First-principles data

When a Ba3Ca3Sb2N2(11-20) slab (P63/mmc, hexagonal) is calculated with r2SCAN+rVV10, the E_surf is 0.77 J m⁻².
When a Fe2Ni(001) slab (Cmcm, orthorhombic) is calculated with r2SCAN, the E_surf is 2.46 J m⁻².
When a SrAlGe(0001) slab (P-6m2, hexagonal) is calculated with r2SCAN, the E_surf is 0.87 J m⁻².
We ran r2SCAN on the (100) surface of Cu4Zn3Ga (P4/mmm) and found that its E_surf is 1.21 J m⁻².
When the (001) surface of Li4IrO5 (I4/m) is calculated with r2SCAN, the E_surf is 0.68 J m⁻².
When a MgAg6Sn(100) slab (Pmm2, orthorhombic) is calculated with r2SCAN, the E_surf is 0.81 J m⁻².
When the (010) surface of AlSi3C3N (Pm) is calculated with r2SCAN, the E_surf is 2.86 J m⁻².
We ran r2SCAN+rVV10 on a MgSnAsP(101) slab (I212121, orthorhombic) and found that its E_surf is 0.90 J m⁻².
When a SmCuSb2(111) slab (P4/nmm, tetragonal) is calculated with PBEsol, the E_surf is 0.91 J m⁻².
We ran r2SCAN on a Sr2La2MgZr3O12(-112) slab (P1, triclinic) and found that its E_surf is 1.31 J m⁻².
When a NiRhB(010) slab (Pnma, orthorhombic) (ISPIN = 1) is calculated with r2SCAN, the E_surf is 2.47 J m⁻².
We ran r2SCAN+rVV10 on a Mg3ZnSe4(211) slab (P-43m, cubic) and found that its E_surf is 0.81 J m⁻².
When a DyCd(211) slab (Pm-3m, cubic) is calculated with r2SCAN, the E_surf is 1.16 J m⁻².
When the (10-14) surface of Fe7Pt6 (R-3m) is calculated with r2SCAN, the E_surf is 2.01 J m⁻².
When the (10-14) surface of ScHf3N (P3m1) is calculated with r2SCAN, the E_surf is 1.93 J m⁻².
When a Pt3Te2(11-23) slab (R32, rhombohedral) is calculated with r2SCAN, the E_surf is 0.71 J m⁻².